Simulation summary

We ran DFT (PBEsol) on the band of the Si-O stretch of OH bonded to Si (mixed with the bend of OH bonded to Si; motion of the slab's own bonds; 5 modes per cell) at the reacting site before the step Y-O-H* + HfCl4 → Y-O-HfCl3* + HCl (earlier: YCp3 binds at O-H and loses Cp as CpH, then H2O replaces the grafted group's Cp with OH, releasing CpH (twice)) on Q³ α-cristobalite SiO$_{2}$(101) surface (4.9 SiOH nm⁻²) (in-plane cell area of 1.6 nm²) (remark: not checked against measurements; one OH had gained or lost an atom beforehand, which the equation doesn't show) and found that its IR intensity per cell with the field normal to the surface is 190 km/mol.